crystal & space group & system & functional & remark & Zr-91 spin-dipolar hyperfine constant A_dip (A∥ = A_iso + 2A_dip) [MHz] \\
\hline
monoclinic ZrO2 & P21/c & F on O's site next to Sc on Zr's site, charge +1, spin 1/2, on the O site with 3 Zr at a mean 2.09 Å, about C1 symmetry, nucleus: Zr with 7 O at 2.04 to 2.26 Å, 2.26 Å from the atom with the most spin & PBEsol on HSE06 geometries & the isotropic part lacks core polarization & 0.27 \\
ordered Hf₀.₅Zr₀.₅O₂ & Pc & Si–Si complex (SiHf–SiHf), polar orthorhombic phase, Hf and Zr in alternate (001) planes, charge +1, spin 1/2, about C1 symmetry, nucleus: Zr with 7 O at 2.05 to 2.66 Å, 2.66 Å from the atom with the most spin & DD-PBE0 on HSE06 geometries & a lower, rearranged state exists; the isotropic part lacks core polarization & 0.16 \\